| formula | space group | case | theory | remark | result |
|---|---|---|---|---|---|
| orthorhombic PtNiGeSi (100) surface | Pmn21 | 7.0 Å thick film | PBE | - | mean density of states in a window of roughly ±0.2 eV centred on EF 0.470 states/eV per atom |
| Ti2GaAl | P4/mmm | - | PBE | - | mean density of states in a window of roughly ±0.2 eV centred on EF 0.813 states/eV per atom |
| orthorhombic MoFe intermetallic | Cmme | (010) surface plane, 4.2 Å thick film | PBEsol | - | mean density of states in a window of roughly ±0.2 eV centred on EF 1.098 states/eV per atom; DOS spin polarization near EF -27.66 %; largest atomic spin magnetic moment 2.386 μB |
| InBi intermetallic | - | thin film exposing the (100) face, roughly 7 angstroms thick | PBEsol | - | mean density of states in a window of roughly ±0.2 eV centred on EF 0.606 states/eV per atom |
| hexagonal Fe3Ge2 (iron germanide) | P-6m2 | (11-20) surface plane, 5.9 Å thick film | r2SCAN | - | mean density of states in a window of roughly ±0.2 eV centred on EF 0.738 states/eV per atom; DOS spin polarization near EF -37.17 %; largest atomic spin magnetic moment 2.627 μB |
| orthorhombic ZrPtSi2 (zirconium platinum silicide) | Pmn21 | (100) surface plane, 4.1 Å thick film | r2SCAN | - | mean density of states in a window of roughly ±0.2 eV centred on EF 0.415 states/eV per atom |
| marcasite-type NiSb2 | - | - | r2SCAN | - | mean density of states in a window of roughly ±0.2 eV centred on EF 0.386 states/eV per atom |
| fcc Ti | - | - | rev-vdW-DF2 | - | mean density of states in a window of roughly ±0.2 eV centred on EF 1.651 states/eV per atom; Fermi-surface average of vF 3.631 10⁵ m/s |
| FeVSi2 | P21 | (100) surface, 9.1 Å film | PBEsol | doubtful | mean density of states in a window of roughly ±0.2 eV centred on EF 1.031 states/eV per atom |
| hexagonal ThCd2 intermetallic | P6/mmm | - | r2SCAN | - | mean density of states in a window of roughly ±0.2 eV centred on EF 0.755 states/eV per atom; Fermi-surface average of vF 4.862 10⁵ m/s |
| LaC2 (lanthanum carbide) | - | thin film exposing the (001) face, about 13 Å thick, with boron in place of the outermost carbon | PBEsol | - | mean density of states in a window of roughly ±0.2 eV centred on EF 0.469 states/eV per atom |
| trigonal CuInO2 (copper indium oxide) | P3m1 | - | PBE | - | mean density of states in a window of roughly ±0.2 eV centred on EF 0.448 states/eV per atom; Fermi-surface average of vF 1.865 10⁵ m/s |